Li₂MgS₄Si (I-42m) by RS-DDH -> calculated band gap 4.90 eV